CuAl2-type CrSb2 (I4/mcm), no spin | WC | electronic DOS in a window of about ±0.4 eV centered on the Fermi energy: 1.164 states/eV per atom
MoNbAl₄ (P2, No. 3), under 10 GPa pressure | DFT (PBEsol) | electronic DOS in a window of about ±0.4 eV centered on the Fermi energy: 0.738 states/eV per atom
TaTi2SnSe8 (P2/m) | DFT-LDA (remark: doubtful) | electronic DOS in a window of about ±0.4 eV centered on the Fermi energy: 0.379 states/eV per atom
IrPtCu₂Al₈ (C222, No. 21) | DFT (PBEsol) | electronic DOS in a window of about ±0.4 eV centered on the Fermi energy: 0.395 states/eV per atom
Zr2TiN3 (C2/m), C2/m order with 44% unlike pairs | r2SCAN meta-GGA | electronic DOS in a window of about ±0.4 eV centered on the Fermi energy: 0.364 states/eV per atom
SbVSe₄ (P6₃/mmc, No. 194), ε_biax = -1.2% in the (0001) plane | PBE+D3(BJ) | electronic DOS in a window of about ±0.4 eV centered on the Fermi energy: 0.623 states/eV per atom | spin polarization ratio near the Fermi energy: 35.76 % | maximum local spin moment: 1.129 μ_B | E_strain: 2.081 meV per atom | mean biaxial stress (tension positive): -1.078 GPa
InB6As7 (Fmm2) | r²SCAN+D3(BJ) | electronic DOS in a window of about ±0.4 eV centered on the Fermi energy: 0.074 states/eV per atom
NbCoAl₂ (P4/mmm, No. 123), ferromagnetic order | DFT (PBE) | electronic DOS in a window of about ±0.4 eV centered on the Fermi energy: 0.746 states/eV per atom | spin polarization ratio near the Fermi energy: -21.76 % | maximum local spin moment: 0.817 μ_B